At the r2SCAN+rVV10 level, CoCp2 adsorbed on Ru(0001), with a full layer of H in fcc hollows (coverage 0.99 per nm², intact) shows a shortest nonbonded H···Ru distance between adsorbate H and surface Ru of 2.99 angstrom, a largest-magnitude change in Co-C bond length on adsorption (signed) of -0.076 angstrom and a maximum change in C–C bond length upon adsorption of 0.024 angstrom.